With hybrid DFT (HSE06), we obtain for Nb replacing Hf near the interface of an amorphous HfO₂ layer on amorphous InGaZn₄O₇ (0.8 Å into the amorphous HfO2 from interface 1, at a site bonded to 5 O) (remark: one site in one model; shallow levels aren't counted; includes a wider rearrangement of the stack) a thermodynamically stable charge state for all Fermi levels in the gap of amorphous InGaZn₄O₇ of 1 e.
Calculations on interstitial zinc near the interface between amorphous Al₂O₃ and the underlying amorphous InGaZn₄O₇ (6.9 Å into the amorphous InGaZn4O7 from interface 2, bonded to 4 O at charge +2) with hybrid DFT (HSE06) (remark: one site in one model; shallow levels aren't counted; includes a wider rearrangement of the stack; the defect moves or rebonds away from this site) yield a thermodynamically stable charge state for all Fermi levels in the gap of amorphous InGaZn₄O₇ of 2 e.